{"compound": "rhombohedral CsB2NbO6", "space_group": "R-3m, No. 166", "method": "AM05", "remark": "doubtful", "electron effective mass [electron masses]": 1.06}
{"compound": "Be8Se7O", "space_group": "P3m1", "method": "r2SCAN", "electron effective mass [electron masses]": 0.39}
{"compound": "rhombohedral CaLa2SnO6", "space_group": "R3, No. 146", "method": "PBEsol", "electron effective mass [electron masses]": 0.62}
{"compound": "tetragonal Sr4PbS5", "space_group": "I4/m, No. 87", "method": "PBEsol", "remark": "doubtful", "electron effective mass [electron masses]": 0.45}
{"compound": "cubic TiSiO4", "space_group": "F-43m, No. 216", "method": "LDA", "electron effective mass [electron masses]": 3.46}
{"compound": "rhombohedral RbCa2O6I", "space_group": "R-3, No. 148", "method": "r2SCAN+D4", "electron effective mass [electron masses]": 0.64}
{"compound": "SrTiF6", "space_group": "R-3m", "method": "r2SCAN", "electron effective mass [electron masses]": 5.05}
{"compound": "monoclinic SrSiNb2O8", "space_group": "C2/m, No. 12", "method": "HSE12s", "electron effective mass [electron masses]": 1.58}
{"compound": "AgSb3O6", "space_group": "P2/m", "method": "AM05", "remark": "doubtful", "electron effective mass [electron masses]": 0.74}
{"compound": "trigonal BaSrCa2O2S2", "space_group": "P3m1, No. 156", "method": "PBEsol", "electron effective mass [electron masses]": 0.37}
{"compound": "rhombohedral InAl4P5", "space_group": "R3m, No. 160", "method": "r2SCAN", "electron effective mass [electron masses]": 0.34}
{"compound": "Ga3AlBAs5", "space_group": "R3m", "method": "HSE06", "electron effective mass [electron masses]": 0.12}
{"compound": "orthorhombic InGaAl2Sb4", "space_group": "Amm2, No. 38", "method": "TASK", "electron effective mass [electron masses]": 0.10}
{"compound": "YLuTaAsO8", "space_group": "I-4m2", "method": "LDA+U", "electron effective mass [electron masses]": 0.54}
{"compound": "cubic LiZrPdIn", "space_group": "F-43m, No. 216", "method": "PBEsol+SOC", "electron effective mass [electron masses]": 0.87}
{"compound": "tetragonal La3YO4Br2I2", "space_group": "I4mm, No. 107", "method": "r2SCAN+D3(BJ)-ATM", "electron effective mass [electron masses]": 0.96}